{"compound": "Cd3SnSi2O8", "space_group": "C2/m", "system": "cell parameters taken from Mg3SnSi2O8", "method": "HSE", "onset energy of strong light absorption (abs. coeff. 10/μm) [eV]": 2.862, "optical reflectance for 589 nm light [%]": 11.47, "real refractive index (589 nm)": 2.024, "imaginary refractive index (589 nm)": 0.000, "real refractive index (193 nm)": 1.897, "imaginary refractive index (193 nm)": 0.424}